Calculated properties

Formula, Symmetry, Method, Lowest Γ-point phonon frequency excluding acoustic modes (imaginary reported as negative) [cm-1]
CrCu₅, Cmmm, MACE-MPA-0 (machine-learned potential), 137.7
TiCo₂Al₅, I4/mmm, hybrid DFT (HSE06), 182.5
NaAlS₂, R3m, PET-MAD-S 1.6 (machine-learned potential), 96.32
BaPbIrGe₂, I4mm, DFT-PBEsol, 60.65